LDA gives rutile TiO2 with 4 interstitial H and 1 Ti vacancy in 16 formula units (lowest in energy of the arrangements tried, relaxed to σij = 0, P1 space group, indexed on the ideal rutile cell with a ≤ b) (remark: the same calculation in PBEsol on the r2SCAN+rVV10 structure missed its lab check; the rutile cell can't hold a distortion that may lower it) an ε∞ along a of 6.91, an ε∞ along b of 6.90 and an optical permittivity ε∞ along c of 7.98. LDA predicts that the 8-formula-unit BaTiO3 perovskite supercell with 1 Ca substituted for Ba and 1 Zr for Ti (one stress-free SQS supercell, R3m symmetry, apc ≤ bpc ≤ cpc) (remark: the same calculation in PBEsol on the r2SCAN+rVV10 structure missed its lab check) has an ε∞ along a of 5.86, an ε∞ along b of 5.86 and an optical permittivity ε∞ along c of 5.86. LDA predicts that the perovskite modification of PbTiO3 ((110) epitaxial film at a biaxial misfit strain of +2%, P1 phase, pseudocubic axes chosen so that a ≤ b) (remark: the same calculation in PBEsol on the r2SCAN+rVV10 structure missed its lab check; one mode may be slightly unstable) has an ε∞ along a of 7.63, an ε∞ along b of 7.33 and an optical permittivity ε∞ along c of 7.30. PBEsol on r²SCAN+rVV10 geometries predicts that (Bi, Na) co-doped BaTiO3 perovskite (1 Bi and 1 Na on Ba sites per 8 f.u.) (most favorable arrangement found, cell and ions relaxed, space group Cm (No. 8), referred to pseudo-cubic axes a ≤ b ≤ c) (remark: this method missed its lab check; functionals give different space groups) has an ε∞ along a of 6.21, an ε∞ along b of 6.21 and an optical permittivity ε∞ along c of 5.45.